Calculated properties

With revTPSS, we obtain for TiSiGe [C2/m] (+1.2% biaxial strain parallel to (001)) (remark: doubtful: the result may have an error that comes from the set-up or the analysis) an average volume per atom of 14.7 Å³ per atom.

With CHGNet 0.3.0 (machine-learned potential), we obtain for SnGe$_7$ [Cm] an average volume per atom of 25.3 Å³ per atom.